When CrCaRb2Cl6 [I4/mmm, #139] is calculated with r2SCAN+U+rVV10 shifted to the HSE06 gap, the refractive index n (λ → ∞) is 1.66, the ε∞ is 2.74, the index of refraction n for 589 nm light is 1.68, the long-wavelength birefringence is 0.019, the birefringence Δn at 589 nm is 0.022 and the V-number is 44. We ran r2SCAN shifted to the HSE06 gap on BeCaCl4 [I41/amd, #141] and found that its refractive index n (λ → ∞) is 1.70, its ε∞ is 2.89, its index of refraction n for 589 nm light is 1.72, its long-wavelength birefringence is 0.032, its birefringence Δn at 589 nm is 0.033 and its V-number is 50. We ran r2SCAN shifted to the HSE06 gap on Th2Te3O11 [P21/c, #14] and found that its refractive index n (λ → ∞) is 2.10, its ε∞ is 4.40, its index of refraction n for 589 nm light is 2.15, its long-wavelength birefringence is 0.064, its birefringence Δn at 589 nm is 0.076 and its V-number is 31. When C19H17N [P21] is calculated with r2SCAN+rVV10 shifted to the HSE06 gap, the refractive index n (λ → ∞) is 1.84, the ε∞ is 3.37, the index of refraction n for 589 nm light is 1.91, the long-wavelength birefringence is 0.258, the birefringence Δn at 589 nm is 0.302 and the V-number is 16. When ThH2S3O12 [P-1, #2] is calculated with r2SCAN shifted to the HSE06 gap, the refractive index n (λ → ∞) is 1.62, the ε∞ is 2.62, the index of refraction n for 589 nm light is 1.63, the long-wavelength birefringence is 0.033, the birefringence Δn at 589 nm is 0.035 and the V-number is 71. We ran r2SCAN+U shifted to the HSE06 gap on LiCoMnO4 [Imma] and found that its refractive index n (λ → ∞) is 2.31, its ε∞ is 5.35, its index of refraction n for 589 nm light is 2.43, its long-wavelength birefringence is 0.055, its birefringence Δn at 589 nm is 0.069 and its V-number is 15. We ran r2SCAN shifted to the HSE06 gap on GaPbRbF6 [P312, #149] and found that its refractive index n (λ → ∞) is 1.50, its ε∞ is 2.24, its index of refraction n for 589 nm light is 1.51, its long-wavelength birefringence is 0.035, its birefringence Δn at 589 nm is 0.035 and its V-number is 47. When RuNiF5 [C2/c, #15] is calculated with r2SCAN+U shifted to the HSE06 gap, the refractive index n (λ → ∞) is 1.64, the ε∞ is 2.67, the index of refraction n for 589 nm light is 1.67, the long-wavelength birefringence is 0.015, the birefringence Δn at 589 nm is 0.030 and the E_onset (direct absorption, α = 1/μm) is 3.39 eV. When C5H9ErN2O8 [C2221, #20] is calculated with r2SCAN+rVV10 shifted to the HSE06 gap, the refractive index n (λ → ∞) is 1.59, the ε∞ is 2.54, the index of refraction n for 589 nm light is 1.61, the long-wavelength birefringence is 0.059, the birefringence Δn at 589 nm is 0.061 and the V-number is 51. We ran r2SCAN shifted to the HSE06 gap on ZnCuP2O7 [P-1, #2] and found that its refractive index n (λ → ∞) is 1.69, its ε∞ is 2.84, its index of refraction n for 589 nm light is 1.71, its long-wavelength birefringence is 0.093, its birefringence Δn at 589 nm is 0.106 and its V-number is 48. When CrMg30SrO32 [P4/mmm, #123] is calculated with r2SCAN+U shifted to the HSE06 gap, the refractive index n (λ → ∞) is 1.71, the ε∞ is 2.92, the index of refraction n for 589 nm light is 1.73, the long-wavelength birefringence is 0.005, the birefringence Δn at 589 nm is 0.005 and the E_onset (direct absorption, α = 1/μm) is 6.39 eV. When Mg2CdO3 [P-3m1] is calculated with r2SCAN shifted to the HSE06 gap, the refractive index n (λ → ∞) is 1.89, the ε∞ is 3.58, the index of refraction n for 589 nm light is 1.93, the long-wavelength birefringence is 0.065, the birefringence Δn at 589 nm is 0.075 and the V-number is 29. We ran r2SCAN shifted to the HSE06 gap on Ag2GeSeS2 [Cmc21] and found that its refractive index n (λ → ∞) is 2.70, its ε∞ is 7.29, its index of refraction n for 589 nm light is 3.06, its long-wavelength birefringence is 0.177, its birefringence Δn at 589 nm is 0.173 and its E_onset (direct absorption, α = 1/μm) is 1.51 eV. When K2TlScBr6 [R3] is calculated with r2SCAN+rVV10 shifted to the HSE06 gap, the refractive index n (λ → ∞) is 1.84, the ε∞ is 3.37, the index of refraction n for 589 nm light is 1.90, the long-wavelength birefringence is 0.017, the birefringence Δn at 589 nm is 0.018 and the V-number is 19. We ran r2SCAN+rVV10 shifted to the HSE06 gap on Cs4P3 [Cmcm, #63] and found that its refractive index n (λ → ∞) is 2.73, its ε∞ is 7.46, its index of refraction n for 589 nm light is 2.55, its long-wavelength birefringence is 0.736, its birefringence Δn at 589 nm is 0.842 and its E_onset (direct absorption, α = 1/μm) is 1.01 eV. We ran r2SCAN shifted to the HSE06 gap on Ba4GaON3 [Pbca] and found that its refractive index n (λ → ∞) is 2.36, its ε∞ is 5.56, its index of refraction n for 589 nm light is 2.54, its long-wavelength birefringence is 0.041, its birefringence Δn at 589 nm is 0.066 and its E_onset (direct absorption, α = 1/μm) is 2.50 eV. When K2AgBi [Cmcm] is calculated with r2SCAN+rVV10 shifted to the HSE06 gap, the refractive index n (λ → ∞) is 2.87, the ε∞ is 8.22, the index of refraction n for 589 nm light is 4.50, the long-wavelength birefringence is 0.638, the birefringence Δn at 589 nm is 1.870 and the E_onset (direct absorption, α = 1/μm) is 1.85 eV. When VTlK2Se4 [I-42m, #121] is calculated with r2SCAN+rVV10 shifted to the HSE06 gap, the refractive index n (λ → ∞) is 2.54, the ε∞ is 6.45, the index of refraction n for 589 nm light is 3.03, the long-wavelength birefringence is 0.446, the birefringence Δn at 589 nm is 0.869 and the E_onset (direct absorption, α = 1/μm) is 2.19 eV. When RaSn(BO3)2 [R-3] is calculated with r2SCAN shifted to the HSE06 gap, the refractive index n (λ → ∞) is 1.72, the ε∞ is 2.95, the index of refraction n for 589 nm light is 1.73, the long-wavelength birefringence is 0.057, the birefringence Δn at 589 nm is 0.061 and the V-number is 61. When SiTe2 [Ibam] is calculated with r2SCAN+rVV10 shifted to the HSE06 gap, the refractive index n (λ → ∞) is 2.80, the ε∞ is 7.83, the index of refraction n for 589 nm light is 3.26, the long-wavelength birefringence is 0.435, the birefringence Δn at 589 nm is 0.639 and the E_onset (direct absorption, α = 1/μm) is 1.81 eV. We ran r2SCAN shifted to the HSE06 gap on Bi2O2F6 [P21/c, #14] and found that its refractive index n (λ → ∞) is 1.69, its ε∞ is 2.85, its index of refraction n for 589 nm light is 1.71, its long-wavelength birefringence is 0.095, its birefringence Δn at 589 nm is 0.100 and its V-number is 42. When CsTcO4NCl [P212121, #19] is calculated with r2SCAN shifted to the HSE06 gap, the refractive index n (λ → ∞) is 1.83, the ε∞ is 3.36, the index of refraction n for 589 nm light is 1.88, the long-wavelength birefringence is 0.021, the birefringence Δn at 589 nm is 0.026 and the V-number is 26. When MgS2O6·6H2O [P-1, #2] is calculated with r2SCAN+rVV10 shifted to the HSE06 gap, the refractive index n (λ → ∞) is 1.49, the ε∞ is 2.23, the index of refraction n for 589 nm light is 1.50, the long-wavelength birefringence is 0.026, the birefringence Δn at 589 nm is 0.024 and the V-number is 64. When FrCuS [Cmcm] is calculated with r2SCAN+rVV10 shifted to the HSE06 gap, the refractive index n (λ → ∞) is 2.04, the ε∞ is 4.15, the index of refraction n for 589 nm light is 2.18, the long-wavelength birefringence is 0.327, the birefringence Δn at 589 nm is 0.545 and the E_onset (direct absorption, α = 1/μm) is 2.60 eV.